When the (11-20) surface of In2AlNP2 (space group P3m1) (7.7 Å film) is calculated with DFT (PBEsol), the CBM depth below vacuum is 4.45 eV. When a (11-20) slab of HfTiC (space group R3m) (4.8 Å film) is calculated with DFT (LDA), the work function Φ is 3.08 eV. When a (110) slab of LaPtGe (space group I41md) (7.6 Å film) is calculated with DFT (PBEsol), the density of electronic states g(E) within roughly 0.2 eV on either side of the Fermi level is 0.744 states/eV per atom. When InGaAs2 (space group Pmn21) is calculated with hybrid DFT (HSE06), the theoretical bandgap is 0.67 eV. Experiment gives Ga0.5In0.5As (alloy, F-43m) a band gap of 0.75 eV. We ran DFT (LDA) on a sheet of SnBiSbTe4 (space group R3m) (1 layer) and found that its effective mass of electrons is 0.10 m_e. When Pt (space group Fm-3m) is calculated with DFT (PBEsol), the density of electronic states g(E) within roughly 0.4 eV on either side of the Fermi level is 1.494 states/eV per atom, the unscreened plasma energy averaged over polarisation directions is 8.876 eV and the direction-averaged ρλ is 3.454 10⁻¹⁶ Ω m². Experimentally, it has a plasma energy of 5.1 eV. When the (001) surface of MgCuAl2 (space group Cmcm) (14.1 Å film) is calculated with DFT (PBEsol), the γ_surf is 1.57 J/m^2. We ran DFT (LDA) on a neutral In-on-P antisite (In(P)) in In2Al2PAs3 (space group R3m) (32-atom cell) and found that its average outward displacement of the defect's nearest neighbors is 0.156 Å and its largest displacement magnitude among host-lattice atoms is 0.287 Å. We ran DFT (r2SCAN) on a neutral Si vacancy (V(Si)) (site 2 of 3) in SiO2 (space group C2) (24-atom cell) and found that its total spin magnetic moment of the cell is 4 μ_B and its maximum spin magnetic moment on a single atom is 0.541 μ_B. When a neutral S vacancy (V(S)) in CoSO (space group P3m1) (27-atom cell) is calculated with DFT (PBEsol), the total spin magnetic moment of the cell is 4.066 μ_B and the maximum spin magnetic moment on a single atom is 0.698 μ_B. When the (11-20) surface of Pb2SSe (space group R-3m) (4.2 Å film) is calculated with DFT (PBEsol), the ionisation energy is 4.83 eV. When a neutral Pb vacancy (V(Pb)) (site 1 of 2) in PbSiC2 (space group P3m1) (32-atom cell, from the pure elements) is calculated with DFT (PBE) (remark: doubtful: it includes the strain energy of another functional's geometry), the E_form is -4.49 eV.